DFT results

## Pb7S3Se3Te (Cm), neutral Te(Pb) center (site 3 of 7), 42 atoms per supercell, pure elements as reference
MACE-MPA-0 (machine-learned potential) results
energy of formation: 1.89 eV

## Co4Pt (I4/m)
MEAM (force field) results
min. optical phonon freq. at Γ (imag. as negative): 160.8 cm^-1